DFT results

the aqueous cleavage of the Y-O bond of YCl2(H2O)-OY(OH)2(H2O) (a cluster model of Y2O3) by HF with H3O⁺, 3 further explicit waters, etchant at 1 mol/L, its parts already together, a path on which the metal first binds the new group by ωB97M-V/C-PCM//B3LYP-D4 (remark: this method missed its lab check; the change with temperature is unreliable; the metal has fewer neighbors than in many solids, so may react far more easily than its film; the metal may hold too few waters; ωB97M-V's barriers on metals are below measured ones; forms with a further bridge, which can be much lower, were left out) => log10 of the Eyring rate per bond in s⁻¹ (80 °C, 1 mol/L of preassociated etchant) 1.9
Cu [Fm-3m], interstitial N at the 1/2⟨110⟩ edge dislocation, Burgers vector 1/2⟨110⟩, line along ⟨112⟩, glide plane (111), one defect per 8.7 Å of line by RPBE on PBEsol geometries (remark: the same calculation in r2SCAN missed its lab check) => binding energy to the dislocation (positive if they attract) 0.35 eV